Computed values

With PBE0-D3(BJ)/SMD//B3LYP-D4 with no outer waters, we obtain for the reaction [Pt(H2O)4]²⁺ + NH2OH ⇌ [Pt(NH2OH)(H2O)3]²⁺ + H2O in aqueous solution (ligand, in any protonation state: hydroxylamine) (remark: the same calculation in ωB97M-V/SMD missed its lab check; the method's mean absolute error on like measurements is 8.8 log units) a log₁₀ K_bind (25 °C) of 15.1.